DD-RSH-CAM run on alpha-GeSe (Pnma, no. 62), Be substitutional on Ge (BeGe) finished: distance from the Be atom to its nearest neighbour, Se (charge 0) = 2.12 Å, displacement of the Be atom from the lattice site (charge 0) = 1.01 Å